Calculated properties

Mo₂Zn₂Li₂O₉ (P-3c1) was studied in Meep, on r²SCAN with the gap of HSE06, where its efficiency η of a metalens zone (λ = 365 nm) equals 87 %.